Compound  Space group  Case  Theory  Remark  Highest Γ-point phonon frequency [cm⁻¹]
ordered In₀.₅Al₁.₅O₃  #146  -  MACE-MPA-0 (machine-learned potential)  without LO-TO splitting  692
LaVO2S  P4/mmm  -  PET-OMat-S (machine-learned potential)  without LO-TO splitting  470
ordered Sc₀.₇₅Al₀.₂₅N  #65  -1% uniaxial deformation along [001]  CHGNet 0.3.0 (machine-learned potential)  without LO-TO splitting  608
yttrium aluminum nitride (YAlN₂)  #156  -  optB88-vdW  without LO-TO splitting  737